{"formula": "Ti₂ZrZn₃", "sg": "P4/mmm", "xc": "AM05", "calculated band gap Eg [eV]": 0.00}
{"formula": "Sr₂CaSbBrCl₂", "sg": "P4/mmm", "xc": "HISS", "calculated band gap Eg [eV]": 2.60}